compound  symmetry  theory  electronic DOS in a window of about ±0.4 eV centered on the Fermi energy [states/eV per atom]
Ni3PdSr2Ge4  C222  PBEsol  0.588
AlRh4La2Ge3  P-4m2  PBEsol  0.634